First-principles data

amorphous In-Zn oxide (In:Zn = 2:1), In atom (bonded to 5 O; 3.96 Å from the defect) at interstitial H (charge -1; as H on metal; nearest metals Zn at 1.6 Å, Zn at 1.8 Å, Zn at 2.9 Å, In at 2.9 Å and In at 3.1 Å) by DFT-r2SCAN (remark: such values missed their lab check, which had only other elements; a learned potential made the glass; usually not the lowest form at this charge) => quadrupole coupling C_Q of ¹¹⁵In -68 MHz, field-gradient asymmetry η 0.73
a-InGaZnO (In:Ga:Zn = 5:1:6), O atom (bonded to 2 In and 1 Zn; 3.57 Å from the defect) at an O vacancy (charge +2; the missing O was bonded to 1 In and 3 Zn; nearest metals Zn at 2.2 Å, In at 2.3 Å, Zn at 2.3 Å, Zn at 2.9 Å and Zn at 3.7 Å) by HSE06 on r2SCAN geometries (remark: such values missed their lab check; a learned potential made the glass; includes a lasting rearrangement of the glass) => quadrupole coupling C_Q of ¹⁷O 4.53 MHz
TiSi in Pnma, P trapped at a vacancy of Si by DFT-r2SCAN (remark: not checked against measurements) => log10 of the vacancies per host atom needed to trap half of the P (100 °C) -86.7, log10 of the vacancies per host atom needed to trap half of the P (400 °C) -48.2, log10 of the vacancies per host atom needed to trap half of the P (800 °C) -30.4
O-deficient site (V_O) with added H close to the a-ZrO₂/a-Al₂O₃ interface, 0.1 Å into the amorphous Al2O3 from interface 1 by DFT-HSE06 (remark: one site in one model; includes a wider rearrangement of the stack; a lower structure may be missing; the passivant doesn't stay bonded at the defect; its depth differs with its charge; not checked against measurements) => passivation reaction energy (negative if exothermic) exchanging atoms with H2 molecules (Fermi level at mid-gap of amorphous ZrO2) -0.83 eV